Computed values

Compound & Symmetry & Functional & Formation enthalpy [eV atom⁻¹] \\
\hline
MoWGe & P3m1 & PET-OMat-S (machine-learned potential) & 0.30 \\
Al₃NP₂ & P3m1 & PET-OMAD-S (machine-learned potential) & -0.59 \\
TaVC2 & P-3m1 & MACE-MPA-0 (machine-learned potential) & -0.30 \\
Ti4CN3 & P4/mmm & r²SCAN & -1.74 \\